1. hydroxylated monoclinic ZrO₂ (1̄11) surface with a bridging OH density of 4.5 nm⁻², reaction [C4H10O3P]H* + MoO2Cl2 → [C4H10O3P]MoO2Cl* + HCl at a full inhibitor layer of butylphosphonic acid (bound by BuPO3H2 + OH* → PC4H10O3* + H2O; 4.5 per nm²), surface cell area 1.33 nm², p = 10 Pa: transition-state theory on optB88-vdW//r2SCAN+rVV10 (remark: not checked against measurements; a chelated product may be lower; an unconfirmed saddle; the reference layer relaxed to a lower form; the separated products may be too high; with estimated vibrations) log10 of the net turnover frequency in s⁻¹ at 250 °C, neglecting competing reactions -2.5, log10 of the net turnover frequency in s⁻¹ at 400 °C, neglecting competing reactions -2.0, log10 of the net turnover frequency in s⁻¹ at 550 °C, neglecting competing reactions -1.6
2. the gas-phase dissociative electron attachment e⁻ + HONO → NO + OH⁻, parent molecule: nitrous acid: B2GP-PLYP-D3(BJ)//ωB97X-D3(BJ) (remark: not checked against measurements) thermodynamic threshold (T = 0 K) 0.18 eV
3. monoclinic (P21/c) Hf0.5Zr0.5O2 with Mn on 6.25% of the cation sites and compensating vacancies on 3.12% of the O sites, stress-free, one quasi-random Hf15Zr15Mn2O62 cell: r2SCAN+rVV10 (remark: not checked against measurements) orientationally averaged ε∞ 4.69
4. amorphous SiO₂ with a methylated surface, used as a model of SiOCH, having 2.8 Si-CH₃ and 1.4 OH per square nanometer, bis(cyclopentadienyl)cobalt adsorbed on a full inhibitor layer of (dimethylamino)trimethylsilane (bound by SiMe3(NMe2) + H* → SiC3H9* + C2H7N; 0.7 per nm²), surface cell area 1.45 nm², p = 10 Pa: transition-state theory on HSE06-D3(BJ)//r2SCAN+rVV10 (remark: not checked against measurements; one patch of a glass that a learned potential made; the slab may have a lower form; with estimated vibrations) log10 θ_mol,eq (fractional, non-reactive) at 250 °C -6.6
5. N2O adsorbed on bare Si(100), with buckled dimers (p(2×2)), coverage 0.85 per nm², reacted: split into N2 (unbound) and O (on Si), 1 N-O bond opened: RPBE-D3//r2SCAN+rVV10 (remark: the same calculation in r2SCAN+rVV10 missed its lab check; other products may be lower) E_ads for reactive adsorption from the gas phase (negative if exothermic) -3.75 eV
6. InGaZnO₄ (amorphous, bare surface), surface Zn atom (bonded to 3 O, and to N of the adsorbate; 1.6 Å below the adsorbate-free surface's top heavy atom) beside intact adsorbed Sn(NMe2)4, adsorbed at a surface density of 0.86 × 10¹⁴ per cm²: HSE06 ΔSCF on r2SCAN+rVV10 geometries (remark: its lab check passed, but had no case like this; one small patch, and a learned potential made the glass) Zn 2p3/2 core-level shift with respect to the substrate line 0.33 eV
7. Mo_Ir defect 0.3 Å beneath the Al/Ir-terminated (110) surface of IrAl: RPBE on rescaled rev-vdW-DF2 geometries (remark: the same calculation in rev-vdW-DF2 missed its lab check on pure metals; run without spin, though it may be magnetic) substitution energy of Mo for Ir relative to bulk Mo and bulk Ir 1.98 eV, ΔE_seg (this site minus the equivalent site at 4.4 Å depth) -0.15 eV
8. Ru(0001), with a quarter layer of O in hcp hollows (2×2), surface Ru atom (bonded to 9 Ru, and to O of the adsorbate; 1.2 Å below the adsorbate-free surface's top heavy atom) beside intact adsorbed iPrOH, coverage 0.99 per nm²: PBEsol ΔSCF on r2SCAN+rVV10 geometries Ru 3d5/2 BE (vs. EF, one-point calibration to experiment) 279.77 eV, Ru 3d5/2 core-level shift with respect to the substrate line -0.23 eV
9. a-In–Ga–Zn–O with cation ratio In:Ga:Zn = 2:3:1, O atom (bonded to 2 In and 1 Ga at 1.86 to 2.12 Å), defect-free, melt-quenched sample 2: r2SCAN with semicore states (remark: such values missed their lab check; a learned potential made the glass) nuclear quadrupole coupling constant C_Q of ¹⁷O 5.20 MHz
10. (0001) surface of β-Si₃N₄ with NH₂ and NH coverages of 6.0 and 6.0 nm⁻², Si atom (in H2ISi; bonded to 2 H and I, and to N of the surface) of the adsorbed product of the step N-H* + SiH2I2 → N-SiH2I* + HI, adsorbed at a surface density of 0.67 × 10¹⁴ per cm²: PBEsol ΔSCF on r2SCAN+rVV10 geometries (remark: its lab check passed, but had no case like this; the product may have lower forms) Si 2p3/2 XPS binding energy referred to the vacuum level of the surface before adsorption and calibrated to a single measured peak 105.56 eV, Si 2p3/2 core-level shift with respect to the substrate line 1.01 eV
11. 4H-SiC (P63mc) with N on 6.25% of the C sites (3.0×10²¹ cm⁻³), periodic array of neutral dopants, site beside 4 Si (quasi-cubic), at the undoped r2SCAN lattice, site symmetry 3m, no spin-orbit coupling: TASK on r2SCAN geometries (remark: the same calculation in HSE06 missed its lab check; another form is close in energy, and other methods may prefer it) computed change in Eg on adding as many electrons to the undoped host in jellium -0.077 eV, optical mass m_opt with the donors replaced by host atoms and jellium at the same free-electron count 0.489 m_e, bare plasma frequency ωp of the dopant-free host with equally many electrons in jellium 2.92 eV
12. CF₃/NH-terminated TiN(111), NH filling the next N layer, molecularly adsorbed at 1.08 per nm²: r2SCAN+rVV10 (remark: an idealized termination; a bond of the surface opens) distortion energy of the surface on adsorption 1.75 eV, deformation energy of the adsorbate 0.69 eV, interaction energy of the strained adsorbate and surface in the distortion/interaction analysis -4.86 eV, dispersion component of the adsorption energy from the nonlocal correlation functional -0.28 eV, ΔZPE_ads 0.06 eV, highest harmonic wavenumber of the adsorbate 1253 cm-1
13. Mo(cyclo-CCHCHCHCH)(CH₂CHCH₂)(CO)₂* → Mo(CH₂CHCH₂)(CO)₂* + cyclo-CCHCHCHCH* on Mo(321): RPBE//rev-vdW-DF2 (remark: this method puts whole depositions too far uphill) reaction energy with each species adsorbed separately -1.46 eV
14. reaction NH₃ + Ge(OH)₂(GeH₃)₂ → GeH₄ + Ge(OH)₂(NH₂)(GeH₃) in aqueous solution, purely implicit solvation in pure water, undissociated molecules at 1 M: ωB97M-V/C-PCM//B3LYP-D4 (remark: checked against only a few measurements) ΔG_rxn at 25 °C 4.6 kJ/mol
15. a-In–Ga–Zn–O with cation ratio In:Ga:Zn = 1:2:1, O atom (neighbours Ga at 1.83 Å (which has 4 O), Zn at 1.95 Å (4 O), In at 2.21 Å (6 O), Zn at 2.26 Å (4 O); 2.95 Å from the defect) at an O vacancy (charge 0; the missing O was bonded to 1 In, 1 Ga and 1 Zn; nearest metals Ga at 1.6 Å, Zn at 1.8 Å, In at 2.0 Å, Zn at 3.4 Å and Ga at 3.5 Å): r2SCAN (remark: such values missed their lab check; a learned potential made the glass) nuclear quadrupole coupling constant C_Q of ¹⁷O 2.44 MHz, asymmetry parameter of the nuclear quadrupole interaction 0.84
16. NiCp2 adsorbed on amorphous Al2O3 with 7.2 OH per nm², molecularly adsorbed at 0.90 per nm²: r2SCAN+rVV10 (remark: one small patch, and a learned potential made the glass; the surface is metastable, as it has a lower form) shortest non-bonded adsorbate C to surface H distance 2.47 Å, largest Ni-C bond length change upon adsorption 0.021 Å